First-principles data

crystal	system	functional	remark	³³S nuclear quadrupole coupling constant [MHz]	atomic spin population (Voronoi partitioning) [electrons]
zincblende GaAs	S_As–H_i center, charge +1, spin 1/2, about C3v symmetry, nucleus: S with 1 H at 1.60 Å and 3 Ga at 2.45 Å, part of the defect and with the most spin	r²SCAN on HSE06 geometries	this charge is never the stable one	-3.98	0.324
zincblende GaP	N_P–S_P center, charge 0, spin 1/2, about Cs symmetry, nucleus: S with 4 Ga at 2.40 to 2.59 Å, part of the defect, 2.59 Å from the atom with the most spin	PBEsol on HSE06 geometries	this charge is never the stable one	5.17	0.050
4H-SiC	S substitutional on C neighboring a vanadium substitutional on Si, 4H polytype, charge 0, spin 3/2, on the quasi-cubic site of C and the quasi-cubic site of Si, about Cs symmetry, nucleus: S with 3 Si at 2.17 Å and 1 V at 2.30 Å, part of the defect, 2.3 Å from the atom with the most spin	DD-PBE0 on HSE06 geometries	-	7.97	0.075
c-Si	point defect S_Si, charge +1, spin 1/2, about Td symmetry, nucleus: S with 4 Si at 2.44 Å, part of the defect, 2.44 Å from the atom with the most spin	DD-PBE0 on HSE06 geometries	-	0.00	0.046